First-principles data

monoclinic ScIn2Cu3O6 (#12) | DFT-r2SCAN | mixing energy relative to ScCuO2 and InCuO2 in the R-3m structure: 19.57 meV per atom